formula	space group	case	functional	remark	result
reaction AlH3(N(CH3)3)* → AlH2(N(CH3)3)* + H* on Al-terminated Al3Ti(110) precovered with 6.4 I per nm²	-	slab cell with a surface area of 1.4 nm²	rev-vdW-DF2	the layer has a lower arrangement that the search missed	Al–H distance in the transition state, breaking bond 2.94 Å; magnitude of the TS imaginary frequency with the slab atoms held fixed 258 cm-1; q_ads(TS), net Bader charge -0.22 e; zero-point energy contribution to the forward activation barrier -0.04 eV
4H-SiC	P6_3mc	(H_i + O_i) complex, spin magnetic moments of 1 and 0 μB in charge states 0 and -1, respectively, metastable in charge state 0	HISS	one charge is never the lowest (negative U); such barriers missed their lab check, and real ones can be far lower	height of the crossing point above the initial-state minimum in the configuration coordinate diagram, electron capture at q = 0 0.90 eV; Marcus barrier for conduction-band electron capture by the 0 charge state 1.43 eV; classical barrier to hole trapping by the defect in charge state -1, from configuration-coordinate curves 0.07 eV; Marcus barrier for hole capture in charge state -1 0.01 eV
thermal atomic layer deposition of NiSi on the Ni/Si-terminated NiSi(111) surface using sequential bis(ethylcyclopentadienyl)nickel, Si2Cl6 and H2 pulses	-	doses: 10 Pa for 2 s then 100 Pa for 10 s then 100 Pa for 10 s, with 5 s purges	a mean-field microkinetic model on r²SCAN+rVV10//rev-vdW-DF2 (worse than guessing on published processes)	this model missed its lab check; growth from the precursor alone may be false; the model has no sink for the precursor's carbon, so any that stays limits growth; no growth of NiSi, with solid SiC favoured; that may be false, as this functional puts deposition too far uphill; not yet steady	net areal density of Ni atoms added per cycle at 200 °C 0.0067 atoms/nm²; net areal density of Si atoms added per cycle at 200 °C 0.00 atoms/nm²
amorphous GaF3 model	-	reaction Ga* + 3 F* + C2H6(g) → Ga vacancy + GaF2(C2H5)(g) + HF(g) at a top Ga atom (originally bonded to 5 F), 1.39 nm² slab cell	HSE06-D3(BJ)//r²SCAN+rVV10	r2SCAN+rVV10 missed its lab check on which materials etch; one site of one small amorphous model	overall reaction energy per atom removed 3.28 eV